First-principles data

We ran DFT-r2SCAN on MgRh2Ge (P4/mmm) and found that its real part of the dielectric constant at a wavelength of 633 nm is 4.6 and its ε″(633 nm) is 17. We ran DFT-r2SCAN on tetragonal Al9Pd2Ca (I41/amd, no. 141) and found that its real part of the dielectric constant at a wavelength of 633 nm is -13 and its ε″(633 nm) is 29. When monoclinic BiPb2Tl3Se6 (C2/m, no. 12) is calculated with r2SCAN+rVV10, the real part of the dielectric constant at a wavelength of 633 nm is 11 and the ε″(633 nm) is 8.0. We ran DFT-r2SCAN on orthorhombic Al7Cu5Y (Imm2, no. 44) and found that its real part of the dielectric constant at a wavelength of 633 nm is 2.0 and its ε″(633 nm) is 34. When La6RuZn5 (Immm) is calculated with DFT-r2SCAN, the real part of the dielectric constant at a wavelength of 633 nm is -2.5 and the ε″(633 nm) is 24. We ran DFT-r2SCAN on monoclinic PtPdMg (Pm, no. 6) and found that its real part of the dielectric constant at a wavelength of 633 nm is -11 and its ε″(633 nm) is 16. When cubic Cu4RhHf (F-43m, no. 216) is calculated with DFT-r2SCAN, the real part of the dielectric constant at a wavelength of 633 nm is 4.1 and the ε″(633 nm) is 21. When orthorhombic Au5Cu6Sb (Immm, no. 71) is calculated with DFT-r2SCAN, the real part of the dielectric constant at a wavelength of 633 nm is -13 and the ε″(633 nm) is 11. When trigonal NbTa3C2As2 (P3m1, no. 156) is calculated with DFT-r2SCAN, the real part of the dielectric constant at a wavelength of 633 nm is -0.53 and the ε″(633 nm) is 23. When trigonal CdBa3Te2O9 (P-3m1, no. 164) is calculated with DFT-r2SCAN, the real part of the dielectric constant at a wavelength of 633 nm is 2.2 and the ε″(633 nm) is 1.4. We ran DFT-r2SCAN on Zr2CoZn3 (R-3m) and found that its real part of the dielectric constant at a wavelength of 633 nm is -5.5 and its ε″(633 nm) is 18. We ran DFT-r2SCAN on orthorhombic Zn5Zr (Cmmm, no. 65) and found that its real part of the dielectric constant at a wavelength of 633 nm is 0.41 and its ε″(633 nm) is 18. When Ba2Ag5Zn3 (P-4m2) is calculated with DFT-r2SCAN, the real part of the dielectric constant at a wavelength of 633 nm is -13 and the ε″(633 nm) is 17. When tetragonal Pd14NbSb (P4/mmm, no. 123) is calculated with DFT-r2SCAN, the real part of the dielectric constant at a wavelength of 633 nm is -12 and the ε″(633 nm) is 30. We ran DFT-r2SCAN on m-Ni4B3 and found that its real part of the dielectric constant at a wavelength of 633 nm is 0.80 and its ε″(633 nm) is 22. When SnSbAs (Imm2) is calculated with r2SCAN+rVV10, the real part of the dielectric constant at a wavelength of 633 nm is -15 and the ε″(633 nm) is 29. We ran DFT-r2SCAN on tetragonal ZnPt5Mg2Si2 (P4/mbm, no. 127) and found that its real part of the dielectric constant at a wavelength of 633 nm is -1.2 and its ε″(633 nm) is 16. When MoPdPt6 (P4/mmm) is calculated with DFT-r2SCAN, the real part of the dielectric constant at a wavelength of 633 nm is -21 and the ε″(633 nm) is 36. We ran DFT-r2SCAN on IrB (P-6m2) and found that its real part of the dielectric constant at a wavelength of 633 nm is 2.0 and its ε″(633 nm) is 20. When tetragonal AlPt3La2Ge4 (P-4m2, no. 115) is calculated with DFT-r2SCAN, the real part of the dielectric constant at a wavelength of 633 nm is 3.1 and the ε″(633 nm) is 15. When tetragonal Ga2PtNb (P4/mmm, no. 123) is calculated with DFT-r2SCAN, the real part of the dielectric constant at a wavelength of 633 nm is 5.7 and the ε″(633 nm) is 19. When LiPdPb (P63/mmc) is calculated with DFT-r2SCAN, the real part of the dielectric constant at a wavelength of 633 nm is -13 and the ε″(633 nm) is 8.5. We ran DFT-r2SCAN on hexagonal SnNb4SiC2 (P-6m2, no. 187) and found that its real part of the dielectric constant at a wavelength of 633 nm is 3.2 and its ε″(633 nm) is 23. We ran DFT-r2SCAN on cubic SnRuCoMg (F-43m, no. 216) and found that its real part of the dielectric constant at a wavelength of 633 nm is -4.1 and its ε″(633 nm) is 17.